DFT results

At the PET-OMAD-S (machine-learned potential) level, the point defect As_Sn in Ba5Ga5Sn in P-6m2 (1/4 substitution) shows a ΔE_sub of -0.65 eV.
According to DFT-r2SCAN, Sr3As2P in P-62m has a formation energy per atom of -1.28 eV per atom.
According to DFT-HSE06, the point defect Sn_Pb (next to 2 S and 4 Te) in Pb6SSeTe4 in P1 (1/18 substitution) has a calculated largest E_g near the Fermi energy of 1.026 eV and a calculated HOMO-LUMO energy gap ΔE_HL of 1.026 eV.
At the DFT-PBEsol level, a nanosheet of HfSn4S9Se shows an ionisation energy of 6.11 eV.
At the PET-MAD-S 1.6 (machine-learned potential) level, the (100) surface of Ba2ThAg2Se5 in C2/m (d_slab = 19.0 Å) shows a surface energy of 0.51 J m⁻².
According to BEEF-vdW, the (100) surface of BaSrCdPBi in Cmc21 (d_slab = 6.9 Å) has an E_vac − E_CBM of 3.54 eV.
According to PET-OMat-S (machine-learned potential), the (11-20) surface of Sr2CuO2Br in R-3m (d_slab = 8.0 Å) has a surface energy of 0.58 J m⁻².
At the optPBE-vdW level, the neutral point defect Va_Fe (site 2 of 3) in Sc2HfFe9 in R-3m (36-site supercell) shows an electronic density of states near the Fermi level (within about 0.4 eV) of 1.061 states/eV per atom, a spin polarisation in the vicinity of the Fermi level of -5.71 %, a net spin magnetization integrated over the cell of 34.38 μB and a max. atomic spin moment m_s of 1.703 μB.
According to DFT-HSE06, the (110) surface of Cu5P2 in Ibam (d_slab = 10.2 Å) has a calculated energy band gap of 0.00 eV.
According to DFT (LDA), the (010) surface of CdZn4Se4Te in Imm2 (d_slab = 6.2 Å) (remark: doubtful: it includes the strain energy of another functional's geometry) has a surface energy of 0.49 J m⁻².
According to optB88-vdW, Pt2Ag3 in P42/m (remark: doubtful: it includes the strain energy of another functional's geometry) has a formation energy per atom of 0.03 eV per atom.
At the DFT-r2SCAN level, the (001) surface of TiTa6W5 in Immm (d_slab = 6.8 Å) shows a vacuum work function of 4.90 eV.
According to r²SCAN+SOC, Mg2Pd5Al in Pbam has a calculated energy band gap of 0.00 eV.
At the DFT-HSE06 level, the point defect Pb_Ti (7-fold site) in Ti5Se4 in I4/m (1/15 substitution) shows a ΔE_sub of 3.70 eV.
At the DFT-HSE06 level, the (001) surface of Y5GeTe4 in I4/m (d_slab = 12.0 Å) shows a vacuum work function of 2.94 eV.
At the WC level, the neutral point defect Li_i in RbGeSbBr6 in P312 (27-site supercell) (remark: doubtful: the cell's symmetry or starting geometry may have kept it from a lower structure) shows a max. atomic spin moment m_s of 0.545 μB.